DFT results

Formula  System  Functional  Remark  Energy required for desorption of the etch product [eV]
fluorinated monoclinic ZrO2(-111), with 18.0 F per nm²  reaction Zr(tfac)* + 3 F* → Zr vacancy + ZrF3(tfac)(g) (tfac = trifluoroacetylacetonate) at a top Zr atom (originally bonded to 6 F; already out on the surface, 6.4 Å from its lattice site), in a rebuilt form of the surface, 1.33 nm² cell  r2SCAN+rVV10  not checked against measurements; the surface has many rebuilt forms, and lower ones may exist; the surface is metastable, as it has a lower form  3.40